crystal, space group, method, result
Ba2Zn2SnSi, P-6m2, r2SCAN, elastic modulus c11 90.3 GPa; elastic modulus c12 25.5 GPa; elastic modulus c13 24.2 GPa; elastic modulus c33 67.1 GPa; elastic modulus c44 28.5 GPa
zinc nickel fluoride ZnNiF6, R-3, r²SCAN+U, elastic modulus c15 -9.6 GPa
C10H10O2S2, C2/c, r²SCAN+rVV10, elastic modulus c46 1.1 GPa
palladium bismuth phosphide Pd8Bi2P, Immm, r2SCAN, elastic modulus c44 20.0 GPa; elastic modulus c55 36.9 GPa; elastic modulus c66 16.7 GPa